Calculated properties

vdW-DF2 predicts that Be1 Te2 Zn1 (Pmn2₁) (under uniaxial strain of +2.4% in the [001] direction, other dimensions fixed) has a calculated smallest direct gap of 1.367 eV.